Calculations on Fe on C's site in C (Fd-3m) (charge -1, spin 1/2, about C3v symmetry, nucleus: C with 4 C at 1.54 to 1.55 Å, 3.04 Å from the atom with the most spin, mean of 3 alike) with HSE06 yield an isotropic ¹³C hyperfine coupling constant of 4.38 MHz, a b(¹³C) (where A∥ = a + 2b) of 0.76 MHz, a local spin population from Voronoi analysis of 0.002 electrons and a site-projected net spin of s character (PAW sphere) of 0.001 electrons.
Calculations on a Mo dopant on a Si site in 3C-silicon carbide (3C polytype, charge +1, spin 1/2, about D2d symmetry, nucleus: C with 4 Si at 1.87 to 1.89 Å, 4.77 Å from the atom with the most spin, mean of 8 alike) with PBEsol on HSE06 geometries yield an isotropic ¹³C hyperfine coupling constant of 3.83 MHz, a b(¹³C) (where A∥ = a + 2b) of 0.43 MHz and a local spin population from Voronoi analysis of 0.004 electrons.